Computed values

| Crystal | Symmetry | Case | experiment | Theory | Remark | Formation energy from the elements [eV per atom] |
|---|---|---|---|---|---|---|
| PdSc₂ | Fd3̄m | - | - | vdW-DF3-opt1 | - | -0.68 |
| AuSc₄Se₃ | P2/c | - | - | PET-MAD-S 1.6 (machine-learned potential) | - | -1.54 |
| YCuHf2N4 | Cmcm | - | - | vdW-DF-cx | doubtful: it includes the strain energy of another functional's geometry | -1.72 |
| InCu₅ | P6̄2m | - | - | HSE | doubtful: it includes the strain energy of another functional's geometry | -0.02 |
| Zr₂Hf₂SiC₂ | Cmcm | - | - | r²SCAN | - | -0.91 |
| ordered LaGa₀.₈Al₀.₂ | P4/mmm | - | - | HSE | doubtful: it includes the strain energy of another functional's geometry | -0.60 |
| Cs4Ca4AsPSb2 | I4mm | - | - | PET-OMat-S (machine-learned potential) | - | -0.82 |
| CuNiSc | Cmcm | - | - | HSE | doubtful: it includes the strain energy of another functional's geometry | -0.36 |
| Ta₂Se | P4/nmm | sheet, number of layers: 1 | - | HSE06+D3(BJ) | doubtful: it includes the strain energy of another functional's geometry | -0.39 |
| karrooite (MgTi2O5) | Cmcm | - | formation enthalpy = -2509.3 kJ/mol (298 K, solution calorimetry) | r²SCAN | - | -3.32 |
| MnCo3Ru2 | Amm2 | - | - | SevenNet-l3i5 (machine-learned potential) | - | 0.12 |
| Pb₇S₆Te | R3̄m | - | - | BLYP | - | -0.57 |
| NbHf₂Te₆ | C2/m | - | - | optB88-vdW | - | -0.79 |
| BiSbSeTe₂ | P2/m | - | - | r2SCAN+rVV10 | doubtful: it includes the strain energy of another functional's geometry | -0.27 |
| SnPtMg | P6̄2m | - | - | GGA-PBEsol | - | -0.64 |
| Zn₄Rh₄Mg₃Li | Cm | - | - | GGA-PBEsol | - | -0.34 |